Computed values

GGA-PBEsol predicts that BaSrZnGe [R3m] has a density of states within about 0.2 eV of the Fermi level of 0.515 states/eV per atom, a mean Fermi velocity of 2.591 10⁵ m/s, a shear modulus (Hill average) of 14.46 GPa, a Young's modulus (Hill average) of 36.30 GPa, an elastic constant C11 of 71.58 GPa and an elastic constant C12 of 12.72 GPa.

GFN1-xTB (tight binding) predicts that TiO [P-62m] (-1.6% biaxial strain in the (10-10) plane) has a density of states within about 0.2 eV of the Fermi level of 0.845 states/eV per atom, an energy relative to the unstrained cell of 4.387 meV/atom and a mean in-plane stress, positive in tension of -4.932 GPa.

GGA-PBEsol predicts that Zr<sub>2</sub>AuAs<sub>4</sub> [P-4m2] (on the lattice of Zr2CuAs4) has a density of states within about 0.2 eV of the Fermi level of 0.289 states/eV per atom.

HSE gives WNi<sub>2</sub> [Immm] (+2% biaxial strain in the (001) plane, other dimensions held) a density of states within about 0.2 eV of the Fermi level of 0.418 states/eV per atom, a mean Fermi velocity of 6.067 10⁵ m/s, an energy relative to the unstrained cell of 18.61 meV/atom and a mean in-plane stress, positive in tension of 11.85 GPa.